DFT results

## N on O's site in amorphous Ga-Zn oxide (Ga:Zn = 5:1), mean over sites
HSE06 results
remark: a learned potential made the glass; not checked against measurements, and a related check on crystals missed
O vacancy filling energy relative to ½N₂ (q = 0 empty, q = -1 filled, EF at the CBM, negative if exothermic): -0.61 eV